{"compound": "BaClSbSr", "space_group": "R3m, #160", "method": "HISS", "reciprocal of the direction-averaged inverse hole effective mass [m₀]": 0.642, "G_VRH [GPa]": 6.40, "VRH-averaged elastic modulus E [GPa]": 17.53, "VRH Poisson's ratio": 0.369, "longitudinal sound speed in the polycrystalline material [km s⁻¹]": 2.709, "vt (polycrystal) [km s⁻¹]": 1.233}
{"compound": "AlBaOSr2", "space_group": "P4/mmm, #123", "method": "MACE-MPA-0 (machine-learned potential)", "formation energy from the elements [eV/atom]": -1.16}
{"compound": "B2 RhAl", "space_group": "Pm-3m", "system": "Ru substituting for Al, 3.12% Ru", "method": "WC", "average DOS within approximately ±0.4 eV of the Fermi level [states/eV per atom]": 0.382}
{"compound": "(1 0 0)-oriented PtSSi surface", "space_group": "Pca21, #29", "system": "5.8 Å thin film", "method": "HSE06 hybrid DFT", "ionisation energy [eV]": 6.27}
{"compound": "Sb2SnTi6", "space_group": "P-62m, #189", "method": "DFT-LDA", "average DOS within approximately ±0.2 eV of the Fermi level [states/eV per atom]": 0.741}
{"compound": "AuCu2Mg", "space_group": "I4/mmm, #139", "method": "PET-OMAD-S (machine-learned potential)", "formation energy from the elements [eV/atom]": -0.22}
{"compound": "(1 0 0)-oriented AsRh2SiSr surface", "space_group": "I4mm, #107", "system": "6.2 Å thin film", "method": "r2SCAN meta-GGA", "average DOS within approximately ±0.2 eV of the Fermi level [states/eV per atom]": 0.488}
{"compound": "Al4PtRu", "space_group": "R-3m, #166", "system": "aluminum-site silicon (4-fold site), 1 in every 16 substituted", "method": "DFT-LDA", "average DOS within approximately ±0.4 eV of the Fermi level [states/eV per atom]": 0.430}
{"compound": "Heusler-type Mn3Si", "method": "PBEsol+DMFT", "largest long-lived d-shell local moment in the paramagnetic state [μB]": 2.231, "maximum equal-time d-shell moment [μB]": 2.704}
{"compound": "(1 0 0)-oriented Al4InPSb4 surface", "space_group": "I-4, #82", "system": "14.4 Å thin film", "method": "TASK", "calculated energy band gap [eV]": 0.87}
{"compound": "(0 1 0)-oriented Co5GaMn6 surface", "space_group": "Cmmm, #65", "system": "6.0 Å thin film", "method": "r2SCAN meta-GGA", "remark": "doubtful", "spin polarization P close to the Fermi level [%]": -41.15}
{"compound": "(1 0 0)-oriented Ca3PdZn8 surface", "space_group": "C2/m, #12", "system": "4.4 Å thin film", "method": "r2SCAN+D3(BJ)-ATM", "average DOS within approximately ±0.2 eV of the Fermi level [states/eV per atom]": 0.551}
{"compound": "Sc4RuAg", "space_group": "P4/mmm", "method": "HISS", "average DOS within approximately ±0.4 eV of the Fermi level [states/eV per atom]": 0.478}
{"compound": "(1 0 0)-oriented Ba2ClInO3 surface", "space_group": "P4/nmm, #129", "system": "8.4 Å thin film", "method": "HSE06 hybrid DFT", "ionisation energy [eV]": 5.51}
{"compound": "AgAuBr4Cl2Cs2", "space_group": "I4/mmm, #139", "system": "chlorine-site selenium, 1 in every 8 substituted", "method": "DFT (PBEsol)", "remark": "doubtful", "substitution energy E_sub [eV]": 2.34}
{"compound": "NaHgPS4", "space_group": "I-4", "method": "DFT (PBEsol)", "calculated minimum vertical band gap [eV]": 2.616}
{"compound": "CrS3Sc", "space_group": "R-3, #148", "system": "neutral vacant scandium site, periodic cell with 30 atoms", "method": "HSE06 hybrid DFT", "calculated largest eigenvalue gap in the neighborhood of the Fermi level [eV]": 1.167, "calculated gap between the highest occupied and lowest unoccupied levels [eV]": 0.297, "cell spin magnetic moment [μB]": 15, "maximum local spin moment [μB]": 2.963}
{"compound": "1T-Te2Zr", "space_group": "P-3m1, #164", "system": "zirconium-site barium, 1 in every 9 substituted", "method": "rVV10", "substitution energy E_sub [eV]": 0.90}
{"compound": "WPt2", "space_group": "Immm", "system": "Ca substituting for Pt, 25% Ca", "method": "WC", "average DOS within approximately ±0.4 eV of the Fermi level [states/eV per atom]": 0.751}
{"compound": "BiCl6CuTl", "space_group": "C2, #5", "method": "DFT (PBEsol)", "maximum local spin moment [μB]": 0.492}
{"compound": "(0 0 1)-oriented Nb9Ta2 surface", "space_group": "C2/m, #12", "system": "18.6 Å thin film", "method": "HSE06 hybrid DFT", "calculated energy band gap [eV]": 0.00}
{"compound": "(11-20)-oriented BiIn surface", "space_group": "P-6m2, #187", "system": "5.1 Å thin film", "method": "HSE06 hybrid DFT", "remark": "doubtful", "work function φ [eV]": 3.64}
{"compound": "InN4PZn2", "space_group": "Pmn21, #31", "system": "indium-site cadmium, 1 in every 4 substituted", "method": "r2SCAN meta-GGA", "substitution energy E_sub [eV]": 1.95}
{"compound": "(0 1 0)-oriented Hf2N2O surface", "space_group": "P21/m, #11", "system": "6.8 Å thin film", "method": "DFT (PBEsol)", "conduction band minimum below the vacuum level [eV]": 2.65}
{"compound": "YCu4Zn2", "space_group": "I4/mmm", "system": "(101) surface, 11.6 Å film", "method": "vdW-DF3-opt1", "average DOS within approximately ±0.2 eV of the Fermi level [states/eV per atom]": 0.508}
{"compound": "beta-MoB2", "space_group": "R-3m", "system": "Fe substituting for Mo, 1 in 8", "method": "HSE06 hybrid DFT", "average DOS within approximately ±0.4 eV of the Fermi level [states/eV per atom]": 0.248}
{"compound": "Ba3Mg2Al7", "space_group": "C2/m", "method": "SG4", "average DOS within approximately ±0.4 eV of the Fermi level [states/eV per atom]": 0.456}
{"compound": "Al2O4Zn spinel", "space_group": "Fd-3m, #227", "system": "zinc-site cobalt, 1 in every 4 substituted", "method": "DFT (PBEsol)", "cell spin magnetic moment [μB]": 3, "maximum local spin moment [μB]": 2.413}
{"compound": "Pd8BiP3", "space_group": "Cm", "method": "AM05", "remark": "doubtful: it includes the strain energy of another functional's geometry", "mixing energy relative to Pd2P and Pd2Bi in the Cmc21 structure [meV/atom]": -7.381}
{"compound": "InAl5", "space_group": "P4/mmm", "system": "Zn substituting for Al (site 1 of 3), 1 in 20", "method": "r2SCAN meta-GGA", "remark": "doubtful: the k-mesh, or the interpolation on it, may be too coarse", "lattice constant a [angstrom]": 2.848, "cell length c [angstrom]": 13.12, "average bond length at the dopant site (12 nearest neighbors) [angstrom]": 2.859, "ΔV_atom/V_atom [%]": 0.492}
{"compound": "Cr2O11Ta2", "space_group": "R-3m, #166", "method": "rVV10", "remark": "doubtful", "me* [m₀]": 1.27}
{"compound": "NaCaIrH6", "space_group": "F-43m", "system": "neutral Na vacancy, 72-atom cell, from the pure elements", "method": "r2SCAN meta-GGA", "formation energy E_f [eV]": 4.49}